Relaxed structures from a DFT study of Fe on In's site at the P core of the 30° Shockley partial in InP (F-43m)

They can include metastable forms and reference structures, such as a clean host or a free molecule. Learned potentials proposed many of the starting structures, and made any amorphous part.

The defect in the dipole's cell (FeIn287P288, net moment 5 μB), relaxed in r2SCAN:
576
Lattice="22.3452 -20.4671 0.9988 21.172 20.4671 -0.9253 0 0 16.707" pbc="T T T"
P 13.006 9.778 -0.407
In 27.543 7.227 -0.252
P 27.514 9.78 -0.255
In 15.432 10.622 -0.28
In 29.908 10.653 -0.341
P 15.467 13.189 -0.256
P 17.889 6.379 -0.229
P 25.141 6.375 -0.193
In 20.305 7.221 -0.192
P 20.284 9.779 -0.208
In 22.696 10.628 -0.203
P 22.703 13.184 -0.165
In 17.892 14.038 -0.177
In 25.11 14.039 -0.2
In 25.208 3.82 -0.13
P 17.967 16.599 -0.086
P 25.139 16.592 -0.116
In 20.394 17.468 -0.062
In 15.771 0.407 0.019
In 22.931 0.413 0.029
In 27.993 -2.986 0.242
In 13.539 -2.972 0.292
P 30.529 -7.237 0.395
P 32.973 -3.75 0.377
In 11.175 -6.541 0.48
In 32.948 -6.338 0.487
P 11.228 -4.034 0.487
P 8.74 -7.277 0.621
In 6.359 -2.999 0.736
In 35.415 -2.948 0.84
P 6.416 -0.441 0.862
In 4.083 0.465 0.985
P 42.955 -0.439 1.092
In 40.563 0.428 1.153
P 4.415 3.002 1.243
P 35.629 -0.405 1.261
In 6.875 3.821 1.299
P 6.926 6.381 1.42
In 35.943 3.905 1.512
P 9.983 -0.624 1.62
P 35.972 6.449 1.555
In 9.372 7.18 1.605
P 11.896 2.914 1.714
P 33.535 3.137 1.705
In 31.142 7.295 1.703
P 31.131 9.837 1.731
In 11.796 10.657 1.662
In 14.3 3.815 1.834
P 14.244 6.378 1.76
P 28.76 6.391 1.831
In 16.665 7.222 1.848
P 16.654 9.784 1.821
In 26.31 10.631 1.84
In 28.813 3.836 1.895
P 21.521 6.374 1.904
In 23.93 7.223 1.896
P 23.904 9.779 1.883
In 19.073 10.63 1.878
P 19.094 13.19 1.915
P 26.308 13.185 1.875
In 21.51 14.044 1.932
P 31.288 -0.454 2.026
P 19.176 2.973 1.952
P 26.423 2.969 1.963
In 21.585 3.818 1.971
P 21.571 16.603 2.023
In 23.986 17.47 1.996
P 24.172 -0.443 2.116
In 12.271 0.392 2.083
In 19.321 0.422 2.128
In 26.567 0.416 2.083
In 21.943 -16.618 2.244
P 16.921 -0.428 2.168
P 19.531 -17.481 2.29
P 22.007 -14.06 2.333
In 24.427 -13.212 2.339
In 21.993 -6.39 2.341
P 21.926 -3.836 2.265
In 17.09 -2.976 2.3
In 24.337 -2.995 2.275
In 33.532 0.668 2.266
In 17.206 -13.181 2.394
P 24.446 -10.652 2.372
P 17.201 -10.631 2.425
In 19.611 -9.787 2.375
In 26.869 -9.812 2.418
P 26.857 -7.25 2.388
P 19.581 -7.234 2.358
In 14.747 -6.387 2.443
P 14.698 -3.836 2.4
P 29.235 -3.841 2.363
In 31.656 -2.972 2.409
In 29.279 -6.404 2.463
In 9.966 -3.08 2.465
P 31.731 -10.702 2.559
In 12.374 -9.804 2.564
P 12.353 -7.259 2.605
P 34.164 -7.229 2.601
In 7.537 -6.428 2.717
In 36.599 -6.411 2.822
P 7.564 -3.881 2.777
In 7.852 0.42 2.799
P 36.661 -3.846 2.91
In 39.11 -3.015 3.009
P 2.981 -0.437 3.092
P 39.37 -0.462 3.228
In 0.593 0.435 3.152
In 36.995 0.393 3.324
P 8.14 2.926 3.379
P 37.108 2.969 3.562
In 10.603 3.711 3.74
P 10.587 6.3 3.727
In 34.775 7.282 3.661
In 32.36 4.001 3.809
P 32.345 6.522 3.796
In 13.002 7.203 3.831
P 13.007 9.781 3.772
In 29.926 10.664 3.832
In 27.551 7.241 3.921
P 27.525 9.795 3.92
In 15.431 10.63 3.899
P 15.458 13.197 3.924
P 15.524 2.968 3.968
P 30.026 2.976 3.973
In 17.947 3.813 4.027
In 25.21 3.823 4.044
P 17.886 6.373 3.95
P 25.15 6.379 3.982
In 20.303 7.22 3.987
P 20.287 9.78 3.968
In 22.7 10.633 3.974
P 22.717 13.193 4.011
In 17.884 14.037 4.005
In 25.128 14.054 3.977
In 30.104 0.404 4.132
P 22.812 2.969 4.067
P 17.947 16.598 4.105
P 25.195 16.615 4.059
In 20.371 17.463 4.12
P 27.729 -0.456 4.209
P 20.573 -0.435 4.205
In 15.656 0.42 4.233
In 22.966 0.417 4.195
P 23.134 -17.474 4.331
In 25.56 -16.616 4.336
In 20.713 -2.986 4.348
In 18.332 -16.618 4.389
P 25.632 -14.058 4.432
In 20.802 -13.204 4.427
P 23.206 -7.242 4.438
In 18.374 -6.388 4.45
P 18.314 -3.837 4.381
P 25.563 -3.848 4.383
In 27.98 -3.002 4.426
P 13.22 -0.43 4.351
P 18.391 -14.057 4.47
In 28.061 -13.217 4.498
P 28.092 -10.653 4.517
P 20.813 -10.645 4.462
In 16.001 -9.787 4.524
In 23.229 -9.8 4.457
P 15.971 -7.238 4.516
In 25.626 -6.406 4.465
In 13.477 -2.976 4.473
P 13.601 -10.647 4.619
In 30.523 -9.813 4.627
P 30.532 -7.234 4.57
P 32.987 -3.746 4.552
In 11.115 -6.344 4.668
In 32.952 -6.336 4.662
P 11.056 -3.758 4.683
P 8.735 -7.254 4.797
In 6.442 -2.995 4.905
In 35.451 -2.989 5.005
P 6.744 -0.436 4.995
In 4.302 0.426 5.132
In 33.566 0.661 5.2
P 42.885 -0.444 5.283
P 35.811 -0.469 5.437
In 40.501 0.432 5.359
P 4.449 2.982 5.41
In 6.894 3.81 5.462
P 6.936 6.375 5.585
In 35.963 3.908 5.665
P 35.977 6.452 5.736
In 9.37 7.194 5.786
In 11.797 10.663 5.84
P 11.842 2.885 5.931
P 33.567 3.114 5.858
P 14.23 6.356 5.945
In 31.137 7.303 5.905
P 31.129 9.843 5.914
In 14.274 3.788 6.034
In 28.804 3.84 6.043
P 28.756 6.395 6.006
In 16.655 7.211 6.026
P 16.65 9.775 5.995
In 26.31 10.625 6.017
P 19.188 2.975 6.129
P 26.415 2.969 6.139
In 21.596 3.82 6.147
P 21.525 6.376 6.08
In 23.934 7.222 6.069
P 23.903 9.777 6.059
In 19.071 10.623 6.054
P 19.097 13.184 6.088
P 26.301 13.178 6.058
In 21.512 14.043 6.104
P 31.457 -0.395 6.2
P 21.577 16.602 6.189
In 23.99 17.479 6.156
P 16.964 -0.434 6.285
P 24.15 -0.445 6.31
In 19.356 0.424 6.272
In 26.539 0.416 6.288
In 21.931 -16.614 6.424
P 19.517 -17.478 6.469
P 22.003 -14.056 6.51
In 24.42 -13.201 6.517
P 24.447 -10.643 6.548
P 19.578 -7.232 6.545
In 21.99 -6.391 6.523
P 14.706 -3.85 6.538
P 21.922 -3.836 6.452
P 29.257 -3.823 6.537
In 17.097 -2.984 6.457
In 24.333 -2.996 6.457
In 17.21 -13.177 6.572
P 17.201 -10.626 6.611
In 19.611 -9.786 6.556
In 26.872 -9.803 6.597
P 26.866 -7.24 6.564
In 14.757 -6.4 6.606
In 29.29 -6.391 6.639
In 31.679 -2.931 6.579
In 12.116 0.4 6.564
P 31.731 -10.693 6.737
In 12.375 -9.813 6.701
P 12.358 -7.269 6.697
P 34.163 -7.225 6.78
In 7.53 -6.445 6.906
In 9.934 -3.096 6.917
In 36.597 -6.407 7.01
P 7.532 -3.901 6.998
P 36.648 -3.842 7.114
In 39.091 -2.996 7.198
P 3.008 -0.426 7.187
In 7.69 0.443 7.233
In 0.615 0.436 7.272
P 39.297 -0.439 7.442
In 36.91 0.467 7.57
P 8.096 2.964 7.581
P 9.942 -0.626 7.749
P 37.099 3.015 7.751
In 34.762 7.294 7.837
P 10.577 6.315 7.908
P 13.007 9.784 7.949
In 10.572 3.731 7.959
In 32.358 3.907 7.96
P 32.356 6.457 7.965
In 12.997 7.207 8.013
In 29.908 10.649 8.014
P 15.553 2.973 8.146
P 29.999 3.003 8.141
P 17.893 6.386 8.127
In 27.543 7.225 8.102
P 20.285 9.782 8.146
P 27.514 9.779 8.099
In 15.434 10.625 8.076
P 15.468 13.192 8.099
In 30.183 0.461 8.245
P 22.808 2.967 8.249
In 17.962 3.832 8.201
In 25.209 3.82 8.224
P 25.141 6.374 8.161
In 20.31 7.225 8.163
In 22.698 10.629 8.152
P 22.702 13.185 8.19
In 17.893 14.039 8.178
In 25.109 14.038 8.156
P 25.135 16.592 8.238
P 17.967 16.6 8.268
In 20.394 17.469 8.293
P 20.529 -0.43 8.401
P 27.795 -0.437 8.362
In 15.856 0.437 8.398
In 22.932 0.413 8.384
P 23.142 -17.475 8.497
In 25.569 -16.617 8.497
In 20.696 -2.982 8.528
P 13.516 -0.472 8.513
In 18.337 -16.611 8.573
P 18.394 -14.053 8.649
P 25.634 -14.059 8.598
In 20.805 -13.201 8.607
P 20.819 -10.644 8.639
In 23.234 -9.797 8.636
P 23.215 -7.24 8.614
In 18.359 -6.382 8.631
In 25.633 -6.398 8.641
P 18.29 -3.827 8.565
P 25.576 -3.84 8.557
In 27.994 -2.987 8.595
In 28.066 -13.228 8.669
P 28.093 -10.66 8.692
In 15.984 -9.778 8.706
P 15.949 -7.224 8.707
P 30.529 -7.236 8.748
P 32.973 -3.749 8.731
In 13.553 -3.025 8.657
P 13.574 -10.621 8.799
In 30.521 -9.814 8.807
In 11.18 -6.558 8.839
In 32.948 -6.337 8.841
P 11.229 -4.046 8.851
P 8.74 -7.28 8.975
In 6.355 -3.003 9.095
In 35.416 -2.948 9.194
P 6.402 -0.442 9.231
In 4.069 0.467 9.347
P 42.956 -0.438 9.446
In 40.563 0.428 9.506
P 35.63 -0.405 9.614
P 4.412 3.003 9.597
In 6.871 3.826 9.666
P 6.925 6.385 9.775
In 35.944 3.906 9.865
P 35.972 6.45 9.908
P 9.991 -0.634 9.993
In 9.368 7.19 9.977
In 11.796 10.659 10.02
P 11.889 2.907 10.088
P 33.535 3.138 10.059
P 14.242 6.377 10.118
In 31.143 7.296 10.058
P 31.132 9.838 10.086
In 14.294 3.814 10.206
In 28.813 3.836 10.249
P 28.761 6.392 10.185
In 16.663 7.222 10.206
P 16.653 9.784 10.175
P 23.904 9.78 10.238
In 19.073 10.63 10.233
In 26.311 10.631 10.195
P 26.309 13.185 10.23
P 19.179 2.976 10.312
P 26.423 2.969 10.317
In 21.588 3.82 10.327
P 21.523 6.376 10.259
In 23.931 7.224 10.25
P 19.094 13.19 10.269
In 21.51 14.044 10.287
P 31.289 -0.454 10.38
In 26.568 0.416 10.436
P 21.571 16.603 10.378
In 23.985 17.47 10.354
P 24.174 -0.443 10.47
In 19.331 0.425 10.497
P 19.531 -17.481 10.643
In 21.942 -16.618 10.598
P 21.927 -3.836 10.62
In 24.338 -2.994 10.628
P 16.932 -0.418 10.559
In 12.268 0.395 10.561
In 33.533 0.668 10.616
P 22.007 -14.06 10.686
In 17.206 -13.181 10.747
In 24.426 -13.212 10.694
P 24.446 -10.651 10.726
In 19.612 -9.787 10.728
P 19.582 -7.234 10.713
P 26.857 -7.249 10.741
In 21.993 -6.39 10.694
P 29.235 -3.84 10.716
In 17.092 -2.969 10.658
P 17.202 -10.63 10.779
In 26.869 -9.812 10.773
In 14.747 -6.376 10.811
In 29.279 -6.404 10.817
P 14.697 -3.822 10.786
In 9.972 -3.094 10.84
In 31.657 -2.972 10.763
P 31.729 -10.696 10.917
In 12.376 -9.805 10.92
P 12.356 -7.259 10.966
P 34.164 -7.227 10.956
In 7.538 -6.43 11.073
P 7.565 -3.883 11.131
In 36.599 -6.411 11.177
In 7.841 0.429 11.164
P 36.661 -3.846 11.264
In 39.11 -3.015 11.364
P 2.977 -0.437 11.454
In 0.59 0.435 11.508
P 39.37 -0.462 11.581
In 36.995 0.393 11.677
P 8.149 2.93 11.73
P 37.108 2.969 11.915
In 34.776 7.282 12.015
P 10.586 6.29 12.082
P 13.006 9.777 12.127
In 10.626 3.693 12.155
In 32.36 4.002 12.163
P 32.346 6.523 12.15
In 12.997 7.197 12.193
In 29.927 10.669 12.188
P 15.517 2.965 12.329
P 30.026 2.976 12.327
P 17.884 6.37 12.305
P 25.151 6.38 12.336
In 20.3 7.219 12.342
In 27.552 7.244 12.276
P 20.286 9.779 12.322
P 27.527 9.797 12.274
In 15.429 10.627 12.255
In 22.699 10.633 12.329
P 15.457 13.195 12.278
In 25.129 14.055 12.333
P 22.813 2.97 12.422
In 17.936 3.81 12.385
In 25.211 3.825 12.398
P 22.718 13.193 12.365
In 17.883 14.036 12.36
P 25.199 16.615 12.413
In 30.104 0.405 12.486
P 17.947 16.597 12.459
In 20.371 17.462 12.475
P 27.73 -0.456 12.562
P 20.58 -0.436 12.568
In 15.599 0.413 12.609
In 22.971 0.418 12.551
P 23.132 -17.474 12.685
In 18.332 -16.618 12.742
In 25.558 -16.615 12.693
P 18.314 -3.836 12.736
P 25.563 -3.848 12.736
In 20.713 -2.987 12.703
P 18.391 -14.058 12.823
P 25.631 -14.057 12.786
In 20.802 -13.204 12.781
P 20.813 -10.646 12.815
In 23.229 -9.8 12.811
P 23.207 -7.242 12.791
In 18.375 -6.386 12.804
In 25.626 -6.405 12.819
In 27.981 -3.002 12.78
In 28.06 -13.218 12.858
P 28.092 -10.653 12.872
In 16.002 -9.786 12.879
P 15.973 -7.238 12.875
P 30.531 -7.232 12.925
P 32.987 -3.746 12.906
In 13.467 -2.902 12.852
P 13.154 -0.359 12.854
P 13.602 -10.647 12.975
In 30.521 -9.81 12.986
In 11.118 -6.333 13.028
In 32.952 -6.335 13.017
P 11.065 -3.752 13.049
P 8.739 -7.249 13.152
In 6.447 -2.994 13.265
In 35.45 -2.989 13.359
P 6.748 -0.438 13.354
In 4.309 0.426 13.491
P 42.883 -0.444 13.639
In 33.565 0.661 13.556
In 40.499 0.432 13.714
P 35.811 -0.468 13.789
P 4.449 2.981 13.762
In 6.897 3.799 13.818
P 6.938 6.368 13.938
In 35.963 3.908 14.018
P 35.978 6.451 14.09
In 9.375 7.188 14.14
P 33.567 3.114 14.212
In 11.796 10.66 14.194
P 11.835 2.726 14.267
P 14.22 6.325 14.297
In 31.137 7.305 14.259
P 16.645 9.764 14.348
P 31.13 9.844 14.268
In 14.211 3.739 14.387
In 28.804 3.841 14.396
P 21.526 6.376 14.433
P 28.756 6.396 14.359
In 16.64 7.195 14.379
In 23.934 7.224 14.423
P 23.906 9.78 14.413
In 19.066 10.618 14.408
In 26.313 10.632 14.37
P 19.095 13.18 14.441
P 26.311 13.186 14.412
P 19.186 2.975 14.482
P 26.416 2.969 14.493
In 21.592 3.82 14.501
In 21.511 14.041 14.458
P 21.578 16.601 14.542
In 23.992 17.477 14.509
P 16.958 -0.433 14.637
P 31.456 -0.395 14.553
In 19.344 0.423 14.626
In 26.541 0.416 14.642
P 24.153 -0.445 14.665
P 19.516 -17.478 14.823
In 21.931 -16.614 14.779
P 21.923 -3.838 14.806
In 17.087 -2.98 14.809
In 24.334 -2.996 14.811
P 22.002 -14.056 14.864
In 17.211 -13.179 14.924
In 24.42 -13.201 14.872
P 24.447 -10.643 14.902
In 19.612 -9.787 14.91
P 19.58 -7.233 14.897
P 26.865 -7.24 14.918
In 21.991 -6.392 14.876
P 14.698 -3.843 14.893
P 29.257 -3.822 14.891
In 31.679 -2.931 14.933
Fe 12.045 0.404 14.918
P 17.202 -10.629 14.963
In 26.871 -9.803 14.952
In 14.753 -6.388 14.959
In 29.289 -6.39 14.994
P 31.73 -10.697 15.09
In 12.375 -9.81 15.055
P 12.359 -7.268 15.052
P 34.162 -7.226 15.133
In 7.54 -6.424 15.26
In 9.954 -3.013 15.271
In 36.596 -6.408 15.364
P 7.559 -3.88 15.354
P 36.647 -3.843 15.468
P 3.008 -0.428 15.54
In 39.09 -2.996 15.551
In 0.616 0.436 15.626
In 7.759 0.414 15.582
P 39.296 -0.439 15.796
In 36.909 0.467 15.924
P 8.1 2.951 15.932
P 10.066 -0.544 16.061
P 37.099 3.015 16.105
In 34.762 7.294 16.191
In 10.593 3.688 16.254
In 32.358 3.906 16.314
P 10.582 6.287 16.251
P 32.356 6.457 16.318
In 12.994 7.198 16.356
P 15.542 2.958 16.488
P 29.998 3.003 16.494
In 17.944 3.821 16.549
In 30.183 0.461 16.599
P 22.807 2.966 16.601
P 13.417 -0.452 16.686
P 20.53 -0.432 16.749
P 27.795 -0.437 16.717
P 23.143 -17.475 16.851
In 18.337 -16.611 16.928
In 25.57 -16.618 16.85
P 18.289 -3.829 16.914
P 25.576 -3.84 16.911
In 20.693 -2.983 16.88
P 18.394 -14.054 17.003
P 25.635 -14.059 16.952
In 20.805 -13.202 16.961
In 28.068 -13.232 17.019
P 28.093 -10.663 17.046
P 20.819 -10.644 16.993
In 23.233 -9.797 16.99
P 23.215 -7.24 16.968
In 18.359 -6.382 16.982
In 25.633 -6.398 16.994
In 15.985 -9.782 17.056
P 15.951 -7.23 17.052
P 13.574 -10.622 17.152
In 30.521 -9.816 17.159
